First-principles data

NaRhBi in P4/nmm, no. 129 by r2SCAN => formation energy -0.29 eV/atom
Sc$_{6}$Rh$_{2}$Al in Immm, no. 71 by r2SCAN => formation energy -0.61 eV/atom